{"compound": "H/Si(110) at a coverage of one H on every top-layer Si atom", "system": "etch step (*Si)(*SiH)Si(OH)2 + H2O(g) → (*SiH)Si(OH)3 + *SiH (H2O breaking the Si-Si back bond; once the site has reacted with 1 H2O), lateral cell size: 1.25 nm²", "method": "transition-state theory on HSE06-D3(BJ)//r²SCAN+rVV10 with a CCSD(T) cluster correction", "remark": "r2SCAN+rVV10 missed its lab check on barriers", "log base 10 of the number of barrier crossings per second per open site from the gas at 25 °C and 1 Torr": -11.6, "log base 10 of the number of barrier crossings per second per open site from the gas at 250 °C and 1 Torr": -5.4, "log base 10 of the number of barrier crossings per second per open site from the gas at 600 °C and 1 Torr": -2.0, "log10 of the rate constant in s⁻¹ for reaction from the adsorbed state at 25 °C": -7.9, "log10 of the rate constant in s⁻¹ for reaction from the adsorbed state at 250 °C": 1.0, "log10 of the rate constant in s⁻¹ for reaction from the adsorbed state at 600 °C": 5.8}
{"compound": "amorphous In-Ga oxide (In:Ga = 1:2)", "system": "In atom (with a share of the trapped electrons; neighbours O at 2.14, 2.23, 2.25 and 2.30 Å; nearest metal Ga at 2.77 Å; 2.23 Å from the defect) at an O vacancy holding one H (charge -1; as H on metal; the missing O was bonded to 3 Ga; nearest metals Ga at 1.6 Å, In at 2.2 Å, Ga at 2.3 Å, Ga at 2.9 Å and Ga at 3.4 Å)", "method": "DFT (r2SCAN)", "remark": "a learned potential made the glass; metals trap two of the electrons, and in HSE06 such forms are almost never as stable as charge +1", "sphere-projected s population difference for the same atom (defective minus defect-free)": 0.09}
{"compound": "ordered Hf0.5Zr0.5O2", "space_group": "Pc, #7", "system": "Ga substituting for Hf paired with N substituting for O, polar orthorhombic phase, Hf and Zr in alternate (001) planes, charge +1, spin 1/2, on the O site with 2 Hf and 1 Zr at a mean 2.11 Å, about C1 symmetry, nucleus: Zr with 7 O at 2.04 to 2.31 Å, 3.08 Å from the atom with the most spin", "method": "hybrid DFT (HSE06)", "remark": "the isotropic part is numerically unsure by about 3 MHz; the isotropic part lacks core polarization", "isotropic ⁹¹Zr HFCC [MHz]": -18.5}
{"compound": "GaAlAs2:Zn (P-4m2, [Zn] = 3.4×10²⁰ cm⁻³, 3.12% of Al sites)", "system": "ordered alloy, periodically repeated neutral dopants, lattice constants fixed at the undoped r2SCAN values, no SOC", "method": "DFT (r2SCAN)", "remark": "not checked against measurements", "penetration of the Fermi level into the valence band [eV]": 0.118, "energy difference between the conduction band edge and the Fermi level (Ec − EF) [eV]": 1.522}
{"compound": "AlAs", "space_group": "F-43m, #216", "system": "recoiling As atom, primary knock-on atom with 4 bonds to aluminum, 0 K simulation cell of 144 atoms, launched roughly 3° off [111] and 68° from head-on toward a bonded neighbor, launch line passing 2.1 Å from the aluminum atom 4.2 Å ahead", "method": "r²SCAN molecular dynamics", "peak kinetic energy of any non-PKA atom (6.91 eV recoil) [eV]": 2.2, "peak kinetic energy of any non-PKA atom (8.29 eV recoil) [eV]": 2.0, "peak kinetic energy of any non-PKA atom (9.95 eV recoil) [eV]": 1.9, "peak kinetic energy of any non-PKA atom (11.9 eV recoil) [eV]": 2.2, "peak kinetic energy of any non-PKA atom (13.1 eV recoil) [eV]": 1.9, "peak kinetic energy of any non-PKA atom (14.3 eV recoil) [eV]": 0.9}
{"compound": "elementary step Si3H8* → SiH3SiH2* + SiH3* on NiSi(111) (Ni/Si termination) precovered with 1.3 N,N'-diisopropylacetamidinate per nm²", "system": "1.54 nm² cell, iPr-amd: N,N'-diisopropylacetamidinate", "method": "RPBE//rev-vdW-DF2", "remark": "an adsorbed state may be short-lived; only a state on top of the layer, and a chemisorbed one may have been missed; it may split as it lands; the layer rearranges into a higher form than its reference, and a lower one may exist; the reactant is unbound in this method, so this means little", "transition-state energy relative to the adsorbed reactant [eV]": 1.89}
{"compound": "pristine TiN(100)", "system": "ordered monolayer of the alkyne C20H38 (R-C≡CH → RCC* + ½ H2, R = octadecyl), surface density 4.48 molecules per nm², 2 in each cell", "method": "rev-vdW-DF2", "remark": "this kind of calculation missed its lab check; such changes were mostly too negative", "work function change upon coating [eV]": 0.63}
{"compound": "Ti", "space_group": "P6_3/mmc, #194", "system": "free-standing 0.51 nm thick (10-10) film, 4 atomic layers thick, both Ti surface layers 0.85 Å above the subsurface layer as cut, current in the [1-210] direction at 300 K", "method": "PBEsol on rescaled r²SCAN geometries", "remark": "not checked against measurements; a lower magnetic state may have been missed; functionals differ widely on its moments", "ballistic conductance per unit width [G₀/nm]": 7.43, "conductance per unit cross-section in the ballistic limit [×10¹⁵ S/m²]": 1.15, "ballistic conductance per unit area relative to bulk": 1.76, "conductivity relative to bulk at the same constant relaxation time": 1.54, "percentage of ballistic conductance carried by majority-spin electrons [%]": 63}